Calculated properties

At the MS0 level, tetragonal Ba1 Ni2 O7 Sn2 in I4/mmm (remark: not the ground state) shows a net magnetization of 0.3 μB/atom.
At the DFT (LDA) level, orthorhombic Br1 Cl1 Cs2 I2 Mg1 in Immm shows a mean atomic volume of 35 Å³ per atom.
At the r2SCAN+D3(BJ) level, orthorhombic Hf2 Pd1 Si2 in Immm (at a pressure of 4.5 GPa) shows a density of states N(E) averaged over approximately EF ± 0.2 eV of 0.472 states/eV per atom.
According to hybrid DFT (HSE06), tetragonal Mg1 N1 O1 Y1 in P4/mmm has a calculated direct band gap of 2.219 eV.
According to PET-OMAD-S (machine-learned potential), monoclinic In1 Sb1 Te2 in Cm has a highest phonon frequency at q = 0 for the cell used in the calculation of 142.0 cm^-1.
At the GFN1-xTB (tight binding) level, tetragonal C5 Ti4 in I4/m shows a mean atomic volume of 11 Å³ per atom.
According to hybrid DFT (HSE06), monoclinic Al1 La1 Se2 in Pm has a calculated bandgap energy of 0.6 eV.
According to MACE-MPA-0 (machine-learned potential), monoclinic Al1 Ga1 O2 P2 Zn2 in Pc has an incompressibility of 97 GPa.
According to SOGGA, tetragonal Al5 Rh4 Ru1 in P4/mmm has a density of states N(E) averaged over approximately EF ± 0.2 eV of 0.234 states/eV per atom.
According to hybrid DFT (HSE06), rhombohedral Se2 Sn1 Te2 Zn3 in R3m (remark: doubtful: it includes the strain energy of another functional's geometry) has an E_form of -0.4 eV/atom.
At the DFT (r2SCAN) level, trigonal Br6 Mg1 Rb1 Sc1 in P312 shows an E_form of -2.0 eV/atom.
At the PET-OMAD-S (machine-learned potential) level, NbTiMo2 in F-43m shows a mean atomic volume of 16 Å³ per atom.
At the Stillinger-Weber (force field) level, orthorhombic ordered Zn0.25Cd0.75Se in Amm2 shows a mean atomic volume of 29 Å³ per atom.
According to DFT (PBEsol), cubic lithium orthoantimonate (Li3SbO4) in P-43n has an incompressibility of 61 GPa.
At the rSCAN level, cubic Hf1 Pt1 Si1 in F-43m shows a calculated direct band gap of 2.469 eV.
According to r2SCAN+D3(BJ), cubic Ba2 Ga1 O6 Sb1 in Fm-3m has a mean atomic volume of 13 Å³ per atom.